Calculations on KVH3 [Pm-3m] with PET-OMat-S (machine-learned potential) yield an isotropic shear modulus μ (Hill approximation) of 33.78 GPa, a Hill-averaged Young's modulus of 81.95 GPa, a ν_VRH of 0.213, an aggregate compressional wave velocity V_P of 6.015 km s⁻¹, a transverse elastic wave velocity in the polycrystal of 3.633 km s⁻¹ and an elastic-constant Debye temperature T_D of 521.2 K.

Calculations on YGa₄AlN₆ [No. 8] with SevenNet-l3i5 (machine-learned potential) yield an isotropic shear modulus μ (Hill approximation) of 69.95 GPa, a Hill-averaged Young's modulus of 182.2 GPa, a ν_VRH of 0.302, an aggregate compressional wave velocity V_P of 6.820 km s⁻¹, a transverse elastic wave velocity in the polycrystal of 3.631 km s⁻¹ and an elastic-constant Debye temperature T_D of 520.6 K.

Calculations on cubic SrSnO₃ [No. 221] with PBE yield an isotropic shear modulus μ (Hill approximation) of 87.72 GPa, a Hill-averaged Young's modulus of 218.2 GPa, an elastic stiffness c11 of 275.4 GPa, an elastic stiffness c12 of 75.20 GPa and an elastic stiffness c44 of 80.34 GPa.

In experiments on CdSnAs2 (I-42d), the Young's modulus is 75.3 GPa. Calculations on chalcopyrite CdSnAs₂ with PET-OMat-S (machine-learned potential) yield an isotropic shear modulus μ (Hill approximation) of 19.11 GPa, a Hill-averaged Young's modulus of 49.82 GPa, an elastic stiffness c11 of 57.19 GPa, an elastic stiffness c12 of 33.75 GPa, an elastic stiffness c13 of 35.17 GPa and an elastic stiffness c33 of 58.39 GPa.

Calculations on TiVSi₄ [No. 22] with PET-MAD-S 1.6 (machine-learned potential) yield an isotropic shear modulus μ (Hill approximation) of 130.8 GPa and a Hill-averaged Young's modulus of 305.2 GPa.

Calculations on HgMg3S4 [Cm] with SevenNet-0 (machine-learned potential) yield an isotropic shear modulus μ (Hill approximation) of 18.90 GPa and a Hill-averaged Young's modulus of 50.61 GPa.

With PBE+D3(BJ), we obtain for CuGaI₄ [No. 10] (remark: doubtful) an isotropic shear modulus μ (Hill approximation) of 9.69 GPa, a Hill-averaged Young's modulus of 25.38 GPa and a ν_VRH of 0.309.

With SevenNet-l3i5 (machine-learned potential), we obtain for Na₂CrO₂ [No. 71] an isotropic shear modulus μ (Hill approximation) of 27.45 GPa, a Hill-averaged Young's modulus of 70.48 GPa, a ν_VRH of 0.284, an aggregate compressional wave velocity V_P of 5.421 km s⁻¹, a transverse elastic wave velocity in the polycrystal of 2.979 km s⁻¹ and an elastic-constant Debye temperature T_D of 410.6 K.